Simulation summary

* B₆P (R3̄m, rhombohedral): GGA-PBE (remark: doubtful) hole effective mass (harmonic mean over directions) 0.715 m0
* HgBr (I4/mmm), +2.25% shear strain between [110] and [001]: DFT-LDA hole effective mass (harmonic mean over directions) 0.662 m0
* Mo4SeTe7 (P3m1), -0.5% uniaxial strain along [1-100]: DFT-LDA hole effective mass (harmonic mean over directions) 1.260 m0, E_strained − E_unstrained 0.249 meV per atom, uniaxial stress (+ tensile, − compressive) -0.663 GPa
* HfGe2Si3N8 (Pm), +0.8% biaxial strain in the (100) plane: r²SCAN (remark: doubtful) hole effective mass (harmonic mean over directions) 1.493 m0
* In₂GaAl₃P₆ (P4̄m2, tetragonal), under biaxial strain of -1% in the (110) plane: r²SCAN hole effective mass (harmonic mean over directions) 0.289 m0, E_strained − E_unstrained 1.738 meV per atom, average in-plane stress (tensile positive) -1.273 GPa
* GaSc₃O₆ (R3, rhombohedral): r²SCAN (remark: doubtful) hole effective mass (harmonic mean over directions) 1.603 m0
* Pb₃HfZr₂O₉ (P3m1, trigonal), under biaxial strain of -1.5% in the (0001) plane: GGA-PBEsol hole effective mass (harmonic mean over directions) 0.843 m0, E_strained − E_unstrained 5.817 meV per atom, average in-plane stress (tensile positive) -4.144 GPa
* AsNbO4 (Pnna): GGA-PBEsol (remark: doubtful) hole effective mass (harmonic mean over directions) 3.422 m0
* Zn₄S₃Te (Cm, monoclinic), at p = 6 GPa: GLLB-SC (remark: doubtful) hole effective mass (harmonic mean over directions) 0.377 m0
* trigonal Se (P3221): r2SCAN+D3(BJ) (remark: doubtful) hole effective mass (harmonic mean over directions) 0.362 m0; vs measured: hole mass 1.4 m_e (trigonal, density-of-states)
* NaLiTaNbO6 (R3), -0.75% biaxial strain in the (0001) plane: vdW-DF-cx hole effective mass (harmonic mean over directions) 2.314 m0, E_strained − E_unstrained 0.910 meV per atom, average in-plane stress (tensile positive) -1.761 GPa
* Sn₇MgO₈ (R3m, rhombohedral): rSCAN hole effective mass (harmonic mean over directions) 1.839 m0